compound  space group  system  method  remark  result
ScNbC2  R-3m  -  r2SCAN, Reuss's bound at 300 K  -  Reuss bulk modulus at 300 K by r2SCAN 225.9 GPa
YNiC2(211) surface  Amm2  spin polarisation off  r²SCAN  -  surface energy 1.8 J/m²
Gd2ZnBi4  P-4m2  -  r2SCAN+rVV10  -  bulk modulus 60 GPa
Ti15TcS32  Cm  -  HSE  -  calculated band gap 0.5 eV
Tc5Si3  I4/mcm  -  r²SCAN  -  magnetic moment 0.0 μB per atom
BeSiAs2(110) surface  Pna2_1  -  r2SCAN+rVV10  may be polar  surface energy 1.1 J/m²
Lu2Ge2O7  C2/m  (110) surface, atoms: as cut  r²SCAN  -  semilocal ionisation energy 7.32 eV; semilocal electron affinity 2.82 eV
Zr2CoP  P2_1/m  -  GGA-PBEsol  -  bulk modulus 166 GPa